Y₈Sn₃Te₄S (R3̄m); r²SCAN+rVV10; mean Bader charge on yttrium atoms 1.69 e; mean Bader charge on tin atoms -2.02 e; mean Bader charge on tellurium atoms -1.46 e; mean Bader charge on sulfur atoms -1.62 e
Fr2Au2S3 (C2/c); r²SCAN+rVV10; mean Bader charge on francium atoms 0.82 e; mean Bader charge on gold atoms -0.02 e; mean Bader charge on sulfur atoms -0.53 e
BaSc₄Si₅O₁₇ (P2₁/m); r²SCAN; mean Bader charge on barium atoms 1.66 e; mean Bader charge on scandium atoms 2.17 e; mean Bader charge on silicon atoms 3.33 e; mean Bader charge on oxygen atoms -1.59 e
ScSb₂ (Pnma); r²SCAN; mean Bader charge on scandium atoms 1.51 e; mean Bader charge on antimony atoms -0.76 e
Zr₄PtCu (P4/mmm); r²SCAN; mean Bader charge on platinum atoms -1.83 e; mean Bader charge on copper atoms -1.22 e
LiIrTl2H6 (P-3m1); r²SCAN; mean Bader charge on lithium atoms 0.88 e; mean Bader charge on iridium atoms 0.02 e; mean Bader charge on thallium atoms 0.59 e; mean Bader charge on hydrogen atoms -0.35 e
Sc₂NiRh₃ (R3̄m); r²SCAN; mean Bader charge on scandium atoms 1.59 e; mean Bader charge on nickel atoms -0.31 e; mean Bader charge on rhodium atoms -0.96 e
Zr₅TiGa₃ (P6₃/mcm); r²SCAN; mean Bader charge on zirconium atoms 0.86 e; mean Bader charge on titanium atoms 0.52 e; mean Bader charge on gallium atoms -1.61 e
Na₂Pb₃CeSe₆ (C2/m); r²SCAN+rVV10; mean Bader charge on sodium atoms 0.85 e; mean Bader charge on lead atoms 0.97 e; mean Bader charge on cerium atoms 1.83 e; mean Bader charge on selenium atoms -1.07 e
Ce₂NiB₁₀ (Pbam); r²SCAN; mean Bader charge on cerium atoms 1.73 e; mean Bader charge on nickel atoms -0.01 e; mean Bader charge on boron atoms -0.34 e
K4ScNp3O12 (C2/m); r²SCAN+U; mean Bader charge on potassium atoms 0.85 e; mean Bader charge on scandium atoms 2.15 e; mean Bader charge on neptunium atoms 2.79 e; mean Bader charge on oxygen atoms -1.16 e
Mn2Nb3VO12 (Pc); r²SCAN+U; mean Bader charge on manganese atoms 1.64 e; mean Bader charge on niobium atoms 2.84 e; mean Bader charge on vanadium atoms 2.35 e; mean Bader charge on oxygen atoms -1.18 e
V₆AuAs (Pm3̄); r²SCAN; mean Bader charge on vanadium atoms 0.59 e; mean Bader charge on gold atoms -2.03 e; mean Bader charge on arsenic atoms -1.51 e
Y3GaC3 (Pmma); r²SCAN; mean Bader charge on yttrium atoms 1.75 e; mean Bader charge on gallium atoms -0.86 e; mean Bader charge on carbon atoms -1.46 e
hexagonal trisodium phosphide; r²SCAN; mean Bader charge on sodium atoms 0.77 e; mean Bader charge on phosphorus atoms -2.32 e
K₂HgZn₂Se₄ (C2/m); r²SCAN+rVV10; mean Bader charge on potassium atoms 0.81 e; mean Bader charge on mercury atoms 0.48 e; mean Bader charge on zinc atoms 0.80 e; mean Bader charge on selenium atoms -0.93 e
Na₂CeCoF₈ (P2/m); r²SCAN+U; mean Bader charge on sodium atoms 0.91 e; mean Bader charge on cerium atoms 2.67 e; mean Bader charge on cobalt atoms 1.57 e; mean Bader charge on fluorine atoms -0.76 e
Pd₈GeP₂ (C2/m); r²SCAN; mean Bader charge on palladium atoms -0.08 e; mean Bader charge on germanium atoms 0.47 e; mean Bader charge on phosphorus atoms 0.08 e
Sc₅GeTe₄ (I4/m); r²SCAN; mean Bader charge on scandium atoms 1.55 e; mean Bader charge on germanium atoms -2.09 e; mean Bader charge on tellurium atoms -1.41 e
LaMg₃Pd₂ (P6/mmm); r²SCAN; mean Bader charge on lanthanum atoms 1.27 e; mean Bader charge on magnesium atoms 1.29 e; mean Bader charge on palladium atoms -2.57 e
YNp₅P₆ (C2/m); r²SCAN; mean Bader charge on yttrium atoms 1.83 e; mean Bader charge on neptunium atoms 1.63 e; mean Bader charge on phosphorus atoms -1.66 e
Sr2Pd2Ge (C2/c); r²SCAN; mean Bader charge on strontium atoms 1.32 e; mean Bader charge on palladium atoms -1.02 e; mean Bader charge on germanium atoms -0.61 e
ScMgGa₂ (P4/mmm); r²SCAN; mean Bader charge on scandium atoms 1.35 e; mean Bader charge on magnesium atoms 1.49 e; mean Bader charge on gallium atoms -1.42 e
Zr₂BiTe (P2₁/c); r²SCAN+rVV10; mean Bader charge on zirconium atoms 1.26 e; mean Bader charge on bismuth atoms -1.25 e; mean Bader charge on tellurium atoms -1.27 e
BaY₂Cl₈ (C2/c); r²SCAN+rVV10; mean Bader charge on barium atoms 1.63 e; mean Bader charge on yttrium atoms 2.18 e; mean Bader charge on chlorine atoms -0.75 e
W₃As₄ (C2/m); r²SCAN; mean Bader charge on tungsten atoms 0.79 e; mean Bader charge on arsenic atoms -0.59 e
ScPdP (Pnma); r²SCAN; mean Bader charge on scandium atoms 1.63 e; mean Bader charge on palladium atoms -0.49 e; mean Bader charge on phosphorus atoms -1.15 e
V₁₂Zn₃Si (Pmmm); r²SCAN; mean Bader charge on vanadium atoms 0.40 e; mean Bader charge on zinc atoms -1.11 e; mean Bader charge on silicon atoms -1.50 e
TlSb₃S₅ (P2₁/c); r²SCAN+rVV10; mean Bader charge on thallium atoms 0.65 e; mean Bader charge on antimony atoms 1.24 e; mean Bader charge on sulfur atoms -0.87 e
Mn₄Nb₂O₉ (P3̄c1); r²SCAN+U; mean Bader charge on manganese atoms 1.56 e; mean Bader charge on niobium atoms 2.81 e; mean Bader charge on oxygen atoms -1.32 e
NaSc(CN₂)₂ (Pbcn); r²SCAN; mean Bader charge on sodium atoms 0.88 e; mean Bader charge on scandium atoms 2.09 e; mean Bader charge on carbon atoms 1.79 e; mean Bader charge on nitrogen atoms -1.64 e
Li₃ScTi₂S₆ (P1̄); r²SCAN; mean Bader charge on lithium atoms 0.90 e; mean Bader charge on scandium atoms 1.84 e; mean Bader charge on titanium atoms 1.74 e; mean Bader charge on sulfur atoms -1.34 e